Calculated properties

- AcBeGeH (#156), neutral hydrogen vacancy (V_{H}), 36-atom supercell: r2SCAN net spin moment of the cell 1 μB, largest spin moment on one atom 0.064 μB
- Ta3Sr4NaO12 (#229): MACE-MPA-0 (machine-learned potential) bulk modulus 129 GPa
- ZnY6Te3S2 (#12), selenium-on-sulfur substitution (Se_{S}), 1 in every 6 substituted: LDA (remark: doubtful: it includes the strain energy of another functional's geometry) substitution energy 0.66 eV
- In2CdO4 (#141), niobium-on-indium substitution (Nb_{In}), 1 in every 8 substituted: DSH (remark: doubtful: the moment doesn't fit the electron count, so bands are partly filled on this k-mesh) calculated widest gap near the Fermi level 2.527 eV, calculated gap between filled and empty levels 0.000 eV, net spin moment of the cell 1.5 μB, largest spin moment on one atom 0.584 μB
- Tl3Ga3Se4Te2 (Cm): PET-OMAD-S+D3(BJ) (machine-learned potential) volume 27.5 Å³ per atom
- Ga3In4Sb7 (#119), neutral indium vacancy (V_{In}) (site 2 of 2), 28-atom supercell: r2SCAN mean outward shift of the defect site's first shell of neighbours -0.377 Å, largest shift of a host atom 0.403 Å
- CdBeGe2P4 (#82), copper-on-cadmium substitution (Cu_{Cd}), 1 in every 5 substituted: HSE06 substitution energy 0.72 eV
- CrMo2W(1 1 0) slab (#99), 6.5 Å thick film: HSE06 density of states within about 0.2 eV of the Fermi level 0.561 states/eV per atom
- GaZr2C(11-20) slab (#166), 9.9 Å thick film: PBEsol work function 3.23 eV
- Nb3B2 (#127), germanium-on-niobium substitution (Ge_{Nb}) (6-fold site), 1 in every 18 substituted: HSE06 density of states within about 0.4 eV of the Fermi level 0.258 states/eV per atom
- zinc-blende AlAs (F-43m), Br substituting for As, 1 in 27: PBEsol (remark: doubtful) substitution energy 1.76 eV
- HgCd5Te6 (#1), neutral tellurium vacancy (V_{Te}) (site 1 of 6), 24-atom host supercell, chemical potentials taken from the elemental phases: PBEsol defect formation energy 2.51 eV
- Cs5Br3I2 (C2/m), neutral I interstitial, 30-atom cell, from the pure elements: SevenNet-0 (machine-learned potential) (remark: doubtful: it relaxed to a cell whose proportions differ from the given one's by over 8%) defect formation energy -0.11 eV
- Tl2SeI4(1 0 1) slab (#139), 11.7 Å thick film: HISS calculated band gap 2.55 eV
- AlKFr2Cl6 (#225), strontium-on-potassium substitution (Sr_{K}), 1 in every 4 substituted: HSE06 (remark: doubtful: it includes the strain energy of another functional's geometry) substitution energy 1.29 eV
- Ge2STe(0 1 0) slab (#11), 10.0 Å thick film: HSE06 calculated band gap 1.29 eV
- AlCa2Sr (#123), neutral aluminum vacancy (V_{Al}), 32-atom supercell: r2SCAN density of states within about 0.4 eV of the Fermi level 0.883 states/eV per atom
- beta1-AlCu$_{3}$, Bi on the Al site, 25% Bi: PBEsol (remark: doubtful) density of states within about 0.4 eV of the Fermi level 0.311 states/eV per atom
- NiPdF6 (#148), platinum-on-nickel substitution (Pt_{Ni}), 1 in every 4 substituted: r2SCAN lattice constant a 4.930 Å, lattice constant c 13.67 Å, mean distance from the doped site to its 6 nearest neighbours 1.936 Å, change in volume per atom 2.998 %
- Ti3NbAl12 (Im-3m): HSE06 (remark: doubtful: it includes the strain energy of another functional's geometry) energy of mixing from TiAl3 and NbAl3 in the Pm-3m structure 1.078 meV/atom
- Cd3MgS2Se2 (#160): r2SCAN energy of formation -0.98 eV per atom
- Sc6C2Bi3 (I4/mmm): HSE06 density of states within about 0.4 eV of the Fermi level 0.288 states/eV per atom
- Ga3CoZr2, film with its surfaces parallel to the (10-10) planes, ≈9-Å-thick layer, indices in the ordered crystal's lattice basis: BEEF-vdW calculated band gap 0.00 eV
- Al2AuAgO4(11-20) slab (#187), 5.8 Å thick film: r2SCAN electron affinity 3.70 eV